| compound | case | method | remark | result |
|---|---|---|---|---|
| 4-layer stack of BN in Ab Ca Ab Ba stacking | sites labeled bottom to top, uppercase for anions and lowercase for cations | rev-vdW-DF2 | not checked against measurements | vacuum-aligned VBM (upper-side vacuum) -5.947 eV; vacuum-aligned CBM (top-side vacuum reference) -1.722 eV |
| 4-layer WSe$_{2}$ with AbA BcB CbC BcB stacking | sites labeled bottom to top, uppercase for anions and lowercase for cations | LDA | not checked against measurements | vacuum-aligned VBM (upper-side vacuum) -5.090 eV; vacuum-aligned CBM (top-side vacuum reference) -4.099 eV |
| a 5-layer stack of MoS2 in AbA BcB CaC AcA CaC stacking | sites lettered from the bottom, anions in capitals | rev-vdW-DF2 | not checked against measurements | vacuum-aligned VBM (upper-side vacuum) -5.557 eV; vacuum-aligned CBM (top-side vacuum reference) -4.621 eV |
| 5-layer-thick WS$_{2}$ film stacked AbA-BcB-AbA-CaC-AbA | sites labeled bottom to top, uppercase for anions and lowercase for cations | HSE06 on r2SCAN+rVV10 geometries | not checked against measurements | vacuum-aligned VBM at Γ (upper-side vacuum) -5.515 eV; VBM weight on layer 1 from the bottom 9 %; VBM weight on layer 2 from the bottom 36 %; VBM weight on layer 3 from the bottom 36 %; VBM weight on layer 4 from the bottom 16 %; VBM weight on layer 5 from the bottom 3 % |